First-principles data

r2SCAN+rVV10 run on one K atom on free-standing nanoporous graphene with a pore made by removing one carbon hexagon, its 6 rim atoms replaced by N, at its landing site finished: Bader charge of K = 0.88 e, atomic moment of potassium by Hirshfeld analysis = 0.00 μB, total magnetic moment = 0 μB, shortest K–N distance d_min = 2.84 Å
r2SCAN run on α-quartz SiO2 (P3_221), germanium–potassium defect pair (Ge_Si–K_i), charge +1, atom: K with 9 O at 2.42 to 3.22 Å, 3 Si at 2.92 to 3.08 Å and 1 Ge at 3.07 Å, part of the defect finished: net Bader charge on K in the ground state = 0.84 e
r2SCAN+rVV10 run on one K atom on substrate-free monolayer 1H-WS2 with a W-centred vacancy including three of its first-shell S atoms (cut from the top face), at the site where it settles coming from above finished: Bader charge of K = 0.88 e, atomic moment of potassium by Hirshfeld analysis = 0.01 μB, total magnetic moment = 1 μB, shortest K–S distance d_min = 3.33 Å, shortest K–W distance d_min = 3.66 Å
r2SCAN run on K_Ta in a-Ru50Ta50, arithmetic mean over sites (remark: a learned potential made the glass) finished: Bader charge of K = 0.52 e, Bader volume of K = 13.2 Å^3, magnetic moment of K = 0.0 μB, NN distance around K = 2.72 Å